| formula | space group | case | theory | result |
|---|---|---|---|---|
| Ba-In compound Ba2In | Pnma, No. 62 | (010) surface plane, 8.8 Å film | r²SCAN-L | computed band gap 0.00 eV |
| ScFeSi | P-62m | - | GGA-PBEsol | reflectance at 589 nm 52.47 %; refractive index at 589 nm 3.825; extinction coefficient at 589 nm 2.984; refractive index at 193 nm 1.678; extinction coefficient at 193 nm 2.133 |